DFT results

lone N ad-atom on Rh(110) by r2SCAN+rVV10 (remark: not checked against measurements; the slab's magnetism may be an artefact) => adsorption energy relative to the free atom (negative = bound) -5.047 eV
single adatom of Co on Cu(111) with one quarter of its top-layer sites taken by Pb by PBEsol (remark: the same calculation in r2SCAN+rVV10 missed its lab check on metal adatoms; the added element's arrangement is assumed) => adsorption energy relative to the free atom (negative = bound) -3.701 eV
a single F adatom on Pt(100) by RPBE (remark: not checked against measurements) => adsorption energy relative to the free atom (negative = bound) -2.984 eV
single Pt adatom on monolayer h-BN under 1.5% of biaxial tension by r2SCAN+rVV10 (remark: this method missed its lab check on metal adatoms) => adsorption energy relative to the free atom (negative = bound) -1.808 eV
single V adatom on 4H-SiC(0001), with one H on each top Si atom by rev-vdW-DF2 (remark: the same calculation in r2SCAN+rVV10 missed its lab check on metal adatoms) => adsorption energy relative to the free atom (negative = bound) -1.306 eV
single nitrogen adatom supported on monolayer PtS₂ in the 1T phase by HSE06+D3(BJ)//r2SCAN+rVV10 (remark: not checked against measurements; the adatom is metastable, as it's lower once it enters or rearranges the surface) => adsorption energy relative to the free atom (negative = bound) -2.073 eV
lone Ga ad-atom on Pd(100) by r2SCAN+rVV10 (remark: this method missed its lab check on metal adatoms; the slab's magnetism may be an artefact) => adsorption energy relative to the free atom (negative = bound) -4.978 eV
a single W adatom on Mo(110) with Ga in a quarter of its top layer by r2SCAN+rVV10 (remark: this method missed its lab check on metal adatoms; the added element's arrangement is assumed) => adsorption energy relative to the free atom (negative = bound) -6.044 eV